Formula  Case  Theory  Remark  Result
gas-phase abstraction Ir(EtCp)(cod) + OH → Ir(cyclo[C(CH2CH2)CHCHCHCH])(cod) + H2O  cod: 1,5-cyclooctadiene  PW6B95-D3(BJ)//ωB97X-D3(BJ)  the same calculation in ωB97M-V missed its lab check on activation energies  activation enthalpy at 298 K (from separated reactants, doublet path) -24.9 kJ/mol
bare W(110) versus amorphous Si3N4 with 4.3 NH2 and 4.3 NH per nm²  initial uptake of Mo(C6H6)2 with no inhibitor, precursor at 10 Pa  transition-state theory on rev-vdW-DF2//r²SCAN+rVV10 (no better than guessing on published processes)  this method missed its lab check on sticking probabilities; first steps on ideal surfaces, not a film's selectivity; one patch of a glass that a learned potential made; the limits are for a further step that takes 1 s or no time; the slab has a lower form; this approach missed its lab check on selectivity; uptake on Si3N4 may be too low; uptake on W(110) may be too high  lower limit of log10 of the uptake rate on W(110) over that on Si3N4 (150 °C) 18.0; lower limit of log10 of the uptake rate on W(110) over that on Si3N4 (250 °C) 15.6; lower limit of log10 of the uptake rate on W(110) over that on Si3N4 (350 °C) 13.9; upper limit of log10 of the uptake rate on W(110) over that on Si3N4 (150 °C) 21.6; upper limit of log10 of the uptake rate on W(110) over that on Si3N4 (250 °C) 18.3; upper limit of log10 of the uptake rate on W(110) over that on Si3N4 (350 °C) 16.0
freestanding (001)-oriented Hf$_{0.5}$Zr$_{0.5}$O$_{2}$ thin film 6 cation layers thick, cut from the ferroelectric orthorhombic Pca2_1 phase  alternating hafnium and zirconium planes, polar c axis, 1 H$_{2}$O taken up for every 26 Å² of each face, faces designated by the polarization as cut  r²SCAN+rVV10  not checked against measurements; the film left that phase as it relaxed, and what it became depends on the search  mean bond length in cation layer 1 (counted from the polarization's positive face) 2.111 Å; mean bond length in cation layer 2 (counted from the polarization's positive face) 2.126 Å; mean bond length in cation layer 3 (counted from the polarization's positive face) 2.132 Å; mean bond length in cation layer 4 (counted from the polarization's positive face) 2.123 Å; mean bond length in cation layer 5 (counted from the polarization's positive face) 2.131 Å; mean bond length in cation layer 6 (counted from the polarization's positive face) 2.087 Å
Si$_{0.5}$Ge$_{0.5}$(100)-(2×1), with one F on each dimer atom  etch step F2(g) → F (on a further Si) + F (on its neighbour Si and a further Ge), with the surface's Si-Ge parted (the first reaction of F2 near the Si-Ge dimer bond of (*Ge)(*GeF)(*Si)SiF), Si site, starting bonds (Å): F 1.59, Si 2.36, Ge 2.39, Ge 2.47, cell 1.22 nm²  RPBE//r²SCAN+rVV10  r2SCAN+rVV10 missed its lab check on barriers; another bond may react more easily; one random arrangement of the alloy  activation barrier (from the adsorbed state) 0.10 eV; transition-state energy (relative to the separated reactants) 0.36 eV; reverse barrier 5.05 eV; overall barrier (largest rise from any state to a later one) 0.36 eV